formula	system	theory	remark	ionization potential [eV]
zinc(II) iodide	nanosheet	PBEsol+D3(BJ)+SOC	-	5.67
SSeZr	nanosheet, +1.5% biaxial strain in its plane	WC	doubtful	5.87
As2S2Se	nanosheet	DFT-PBEsol	-	5.74
GeSeSnTe	nanosheet, -0.8% uniaxial strain along a shortest lattice vector	rSCAN	doubtful	4.03
lead monoselenide	nanosheet, +1.2% biaxial strain in its plane	DFT-PBE	-	4.48
BiSSbTe2	nanosheet	PBE+SOC	-	5.13
dibismuth triselenide	nanosheet	r²SCAN+D3(BJ)	-	6.20
SSb6Te8	nanosheet, +2.4% biaxial strain in its plane	TPSS	-	5.07
HfS2Se2Ti	nanosheet	PW91	-	5.64
SeTeW	nanosheet, +1% biaxial strain in its plane	DFT-PBEsol	doubtful	5.37
Hf2S3Se3Ti	nanosheet, +2% biaxial strain in its plane	DFT-HSE06	doubtful	6.34
CrPSe4	nanosheet	DFT-PBEsol	-	5.17